Computed values

Within r2SCAN, Zr3Ni2Rh2As4 [Pm, No. 6] is found to have an elastic tensor component C44 of 74.3 GPa, an elastic tensor component C55 of 55.0 GPa, an elastic tensor component C66 of 73.5 GPa, an elastic tensor component C15 of -10.4 GPa, an elastic tensor component C25 of 4.5 GPa and an elastic tensor component C35 of -17.1 GPa.
Sr2PdCu [P2_1/m, No. 11] was studied in r2SCAN, where its nearest-neighbour Pd–Cu distance equals 2.61 Å and its nearest-neighbour Sr–Cu distance equals 3.14 Å.
Sc2NbCu [P4/mmm] was studied in r2SCAN, where its Im ε_inter at ħω = 3 eV equals 12 and its Im ε_inter at ħω = 5 eV equals 8.2.
Within r2SCAN shifted to the HSE06 gap, Rb2Ti4O9 [C2/m, No. 12] is found to have a refractive index n along [010] at λ = 589 nm of 2.02, a refractive index n at 33° from [100] (λ = 589 nm) of 2.03 and a n at 589 nm along the indicatrix axis 16° from the crystallographic c axis of 2.12.
Within r2SCAN+U, RbNpVO6 [C2, No. 5] is found to have a total magnetic moment per atom of 0.11 μB/atom.
Within r2SCAN, YFe2B6 [Immm, No. 71] is found to have a calculated electronic band gap of 0.00 eV.
Within r2SCAN, MgPd2Au5 [Pbam, No. 55] is found to have an interband ε_2 averaged over 800–2500 nm of 45.
Within r2SCAN, Ca2RhF8 [C2/m] is found to have an elastic tensor component C46 of 13.1 GPa.
Within r2SCAN+rVV10, Sn5AsSe4 [I4/m, No. 87] is found to have a product of resistivity and electron mean free path along the least favourable axis of 27.9 ×10⁻¹⁶ Ω m².
LuAlO3 [Cmcm, No. 63] was studied in r2SCAN, where its Bader volume averaged over Lu sites equals 11.8 Å^3, its Bader volume averaged over Al sites equals 3.7 Å^3 and its Bader volume averaged over O sites equals 15.0 Å^3.
BaLaCo4P4 [P4/mmm] was studied in r2SCAN, where its V/N equals 16.9 Å3/atom.
Au(NO2)(NO3)4 [P2_1/c, No. 14] was studied in r2SCAN+rVV10, where its electron density-of-states effective mass equals 16 m₀, its effective density of states for electrons at T = 300 K equals 1.7e+21 cm^-3, its spacing of the two lowest CBs equals 0.00 eV, its effective mass of holes equals 27 m₀, its hole DOS mass m_dh equals 17 m₀ and its effective density of states in the valence band at 300 K equals 1.8e+21 cm^-3.
CeCuSi [P6_3/mmc, No. 194] was studied in r2SCAN, where its Ce 5d projected DOS at the Fermi level (states/eV per Ce atom) equals 0.53, its Ce 4f projected DOS at the Fermi level (states/eV per Ce atom) equals 0.96, its Cu 3d projected DOS at the Fermi level (states/eV per Cu atom) equals 0.074 and its Si 3p projected DOS at the Fermi level (states/eV per Si atom) equals 0.15.
Ti3NbAl2 [P-3m1, No. 164] was studied in r2SCAN, where its K_0 equals 130 GPa.
Within r2SCAN, SrMgPt2Ge2 [P-3m1, No. 164] is found to have a principal component of the electric field gradient at the strontium site of -2.45 ×10²¹ V/m², an EFG asymmetry parameter η at the Sr site of 0.00, an unsigned quadrupole coupling constant (QCC) of Sr of 18.1 MHz, a highest ν_NQR(Sr) of 3.01 MHz, a principal component of the electric field gradient at the magnesium site of 0.97 ×10²¹ V/m² and an EFG asymmetry parameter η at the Mg site of 0.00.
ScFeRu2C [P4/mmm, No. 123] was studied in r2SCAN, where its Sc 3d projected DOS at the Fermi level (states/eV per Sc atom) equals 0.088, its Fe 3d projected DOS at the Fermi level (states/eV per Fe atom) equals 0.64, its Ru 4d projected DOS at the Fermi level (states/eV per Ru atom) equals 0.51 and its C 2p projected DOS at the Fermi level (states/eV per C atom) equals 0.065.